compound & symmetry & case & method & remark & result & experiment \\
\hline
C₅H₁₀N₂Te₂ & C2/c, No. 15 & at 6 GPa & N12 & - & computed band gap 1.0 eV & - \\
Mg5SSeTe3 & R3m & -1.2% uniaxial strain along [1-100] & TM & - & computed band gap 1.9 eV & - \\
chalcopyrite CuAlS2 & I-42d & +2% biaxial strain in the (110) plane, other dimensions held & HSE06 & - & lowest photon energy hν with α ≥ 10 μm⁻¹ 4.086 eV; optical reflectivity at a wavelength of 589 nm 17.68 %; index of refraction n for 589 nm light 2.451; imaginary refractive index (589 nm) 0.000; index of refraction n for 193 nm light 2.376; imaginary refractive index (193 nm) 0.892 & unstrained CuAlS2 (chalcopyrite, I-42d): refractive index 2.4 \\
WOs₂Ni & P4/mmm, No. 123 & on the lattice of WFe2Ni & r2SCAN & - & net magnetization 0.0 Bohr magnetons per atom & - \\
CHBr₃ & P6₃, No. 173 & at 8 GPa & CHGNet 0.3.0+D3(BJ) (machine-learned potential) & - & volume 17 Å³/atom & - \\
Mg₂AgBr₅ & Cmcm, No. 63 & - & HSE06 & - & volume 28 Å³/atom & - \\
Ba₃FeTa₂O₉ & P3̄m1, No. 164 & -3% biaxial strain in the (0001) plane & PBEsol & - & net magnetization 0.3 Bohr magnetons per atom & - \\
ordered Sc₀.₂₅Ga₀.₇₅N & P4̄3m, No. 215 & - & r2SCAN0 & - & computed smallest direct gap 4.702 eV & - \\
Fe₃Ir₅ & P2/m, No. 10 & - & PBEsol & - & volume 13 Å³/atom & - \\
Ga4Fe4N & I4/mmm & - & PBEsol & - & near-Fermi-level density of states (DOS, window half-width ≈ 0.2 eV) 0.972 states/eV per atom; DOS spin polarization near EF -48.91 %; largest on-site spin moment 1.430 μ_B & - \\
Ba₂Bi₂O₅ & Ima2, No. 46 & - & r2SCAN & - & enthalpy of formation -2.0 eV/atom & - \\
B5PAs2Sb2 & I-4m2 & - & HSE06 & doubtful: it includes the strain energy of another functional's geometry & enthalpy of formation 0.1 eV/atom & - \\
Ge5Si8C & R3m & - & r2SCAN & - & enthalpy of formation 0.2 eV/atom & - \\
WTiCo₈Al₂ & P3m1, No. 156 & - & PBEsol & - & volume 12 Å³/atom & - \\
Ti₂SiBiTe₂ & P4̄m2, No. 115 & - & HSE06+D3(BJ) & - & near-Fermi-level density of states (DOS, window half-width ≈ 0.2 eV) 0.288 states/eV per atom; polycrystalline shear modulus in the Voigt-Reuss-Hill approximation 52.32 GPa; isotropic Young's modulus in the Voigt–Reuss–Hill (VRH) scheme 134.7 GPa; c11 149.5 GPa; c12 106.8 GPa; c13 52.98 GPa & - \\
Mn5Ir4 & I4/mmm & - & PBEsol & not the ground state; doubtful & net magnetization 0.8 Bohr magnetons per atom & - \\